When hole transport in hexagonal lanthanum(III) fluoride (LaF3) (P63/mmc, hexagonal) is calculated with r2SCAN+SOC, the Seebeck coefficient α for a doping density of 1e+18/cm³ at 900 K is 773 μV K⁻¹, the Seebeck coefficient α for a doping density of 1e+19/cm³ at 900 K is 574 μV K⁻¹, the Seebeck coefficient α for a doping density of 1e+20/cm³ at 900 K is 377 μV K⁻¹ and the Seebeck coefficient α for a doping density of 1e+21/cm³ at 900 K is 191 μV K⁻¹.
We ran HSE06+SOC on hole transport in kravtsovite (Ag2PdS) and found that its Seebeck coefficient α for a doping density of 1e+18/cm³ at 900 K is 0 μV K⁻¹, its Seebeck coefficient α for a doping density of 1e+19/cm³ at 900 K is 1 μV K⁻¹, its Seebeck coefficient α for a doping density of 1e+20/cm³ at 900 K is 2 μV K⁻¹ and its Seebeck coefficient α for a doping density of 1e+21/cm³ at 900 K is 17 μV K⁻¹.
We ran HSE06+SOC on hole transport in monoclinic tungstia (WO3) (P21/c, monoclinic) and found that its Seebeck coefficient α for a doping density of 1e+18/cm³ at 900 K is 851 μV K⁻¹, its Seebeck coefficient α for a doping density of 1e+19/cm³ at 900 K is 653 μV K⁻¹, its Seebeck coefficient α for a doping density of 1e+20/cm³ at 900 K is 455 μV K⁻¹ and its Seebeck coefficient α for a doping density of 1e+21/cm³ at 900 K is 260 μV K⁻¹.
We ran HSE06+SOC on conduction electrons in monoclinic ZnSr2TeO6 (C2/m, monoclinic) and found that its Seebeck coefficient α for a doping density of 1e+18/cm³ at 900 K is -500 μV K⁻¹, its Seebeck coefficient α for a doping density of 1e+19/cm³ at 900 K is -305 μV K⁻¹ and its Seebeck coefficient α for a doping density of 1e+20/cm³ at 900 K is -129 μV K⁻¹.